Calculated properties

crystal, space group, case, theory, remark, result
HfF2I2, Cmmm, at 0.5 GPa, PBE+D3(BJ), -, unit-cell edge length a 4.130 Å; unit-cell parameter b 17.75 Å; lattice parameter c 4.124 Å; volumetric mass density 5.166 g/cm³; mean distance to the closest neighbouring atom 2.329 Å; shortest F–X distance (X in the first shell) 2.062 Å
STO (SrTiO3), Amm2, -, GGA-PBEsol, doubtful, hole effective mass m_h* harmonically averaged over directions 1.113 m0
silver (Ag), Fm-3m, -, GGA-PBEsol, doubtful, mean distance to the closest neighbouring atom 2.867 Å; average Ag-site bond length (12 nearest neighbors) 2.867 Å
NiPd2PtSi4, Pm, -0.75% biaxial strain in the (001) plane, GGA-PBE, -, distance from nickel to the furthest atom in its first coordination sphere 2.484 Å; strain perpendicular to the (001) plane 0.833 %
AuCuSi2Zn2, F222, -, MACE-MPA-0 (machine-learned potential), -, lowest zone-center optical phonon frequency (negative if imaginary) 30.98 cm⁻¹
ordered CrCl1.5I1.5, Amm2, on the lattice of Ti2Cl3I3, HSE03, -, net magnetic moment μ 0.8 μB/atom
WC-type tantalum arsenide, -, +1.5% biaxial strain in the (0001) plane, rSCAN, -, density of states N(E) averaged over approximately E_F ± 0.2 eV 0.151 states/eV per atom; average v_F 3.994 10⁵ m/s; energy difference ΔE with respect to the unstrained lattice 6.220 meV atom⁻¹; direction-averaged in-plane stress σ_ip (positive for tension) 3.799 GPa
ordered Si0.125Ge0.875, P3m1, -4.5% uniaxial strain along [0001], GGA-PBEsol, -, lowest zone-center optical phonon frequency (negative if imaginary) 44.61 cm⁻¹
ordered W0.75Mo0.25Se2, Pmm2, -1.5% biaxial strain in the (010) plane, GFN1-xTB (tight binding), doubtful: it relaxed to a cell whose proportions differ from the given one's by over 8%, conduction-band effective mass 0.58 m0
ordered HgS0.75Te0.25, I-42m, -, Stillinger-Weber (force field), -, cell volume per atom 27 A^3/atom
ordered GaTe0.25Se0.75, P3m1, at 4 GPa, PBE+D3(BJ), -, volume strain ε_V -9.165 %
potassium niobate (KNbO3), Pm-3m, -, GW (G0W0 from PBE), -, calculated bandgap 2.3 eV
Al5Eu5Sn, P-6m2, -, PBE+U, -, net magnetic moment μ 0.0 μB/atom
germanium selenide (GeSe), -, "two-dimensional structure, +0.75% biaxial strain in its plane", GGA-PBEsol, -, energy difference ΔE with respect to the unstrained lattice 0.839 meV atom⁻¹; average in-plane stress (tensile positive) 0.506 N/m
AlGa2In3N6, P3m1, -, PBE+D3(BJ), doubtful: the gap is so narrow that the bands may be inverted, hole effective mass m_h* harmonically averaged over directions 0.254 m0
CoPdSi2, P2_1/m, -, LDA, -, density of states N(E) averaged over approximately E_F ± 0.2 eV 0.299 states/eV per atom